clean TiN(100), reaction [C6H5N]H* + Y(MeCp)3 → [C6H5N]Y(MeCp)2* + MeCpH (Y(MeCp)3 = tris(methylcyclopentadienyl)yttrium) at a full inhibitor layer of aniline (bound by aniline → C6H6N* + ½ H2; 4.5 per nm²), less one molecule per cell,, 1.78 nm² cell, gas at 10 Pa | transition-state theory on r2SCAN+rVV10 (remark: not checked against measurements; from a constrained structure, not a true saddle; with estimated vibrations) | log10 of the frequency factor for reaction of the adsorbed molecule in s⁻¹ at 250 °C: 12.0 | log10(k/s⁻¹) from the adsorbed state at 250 °C: -23.6